Calculated properties

| Formula | Space group | Method | Result |
|---|---|---|---|
| vanadium iridium germanide VIrGe | No. 187 | r²SCAN | magnitude of C_Q(Ir) 179 MHz; frequency of the uppermost Ir NQR line 89.7 MHz |
| Ti2AuGa intermetallic | No. 65 | r²SCAN | magnitude of C_Q(Au) 211 MHz; frequency of the uppermost Au NQR line 107 MHz |
| SrLaGa intermetallic | No. 63 | r²SCAN | magnitude of C_Q(La) 42.8 MHz; frequency of the uppermost La NQR line 9.04 MHz; EFG tensor eigenvalue V_zz for Ga -3.76 ×10²¹ V/m²; EFG asymmetry parameter η at the Ga site 0.12; magnitude of C_Q(Ga) 15.5 MHz; frequency of the uppermost Ga NQR line 7.79 MHz |
| BaAuSn2 intermetallic | No. 63 | r²SCAN | magnitude of C_Q(Au) 48.5 MHz; frequency of the uppermost Au NQR line 27.7 MHz |
| magnesium iridium germanide MgIr2Ge | No. 123 | r²SCAN | magnitude of C_Q(Ir) 279 MHz; frequency of the uppermost Ir NQR line 151 MHz |
| VMoIr2 | P4/mmm | r²SCAN | magnitude of C_Q(Ir) 101 MHz; frequency of the uppermost Ir NQR line 53.4 MHz |
| BaIr2GaB | I4mm | r²SCAN | magnitude of C_Q(Ir) 798 MHz; frequency of the uppermost Ir NQR line 405 MHz |
| CsAuF6 | R-3 | r²SCAN | magnitude of C_Q(Au) 6.43 MHz; frequency of the uppermost Au NQR line 3.22 MHz |